Computed values

When a free-standing 0.71 nm thick (111) film of Ag (space group Fm-3m) (3 atomic layers, with 6.9 H atoms/nm² adsorbed in an ordered layer on the top face) is calculated with r²SCAN (remark: the adsorbed layer is unstable against desorbing as molecules), the H height above the topmost atom of the film is 0.81 angstrom and the minimum distance between adsorbed H and its nearest Ag neighbor is 1.88 angstrom.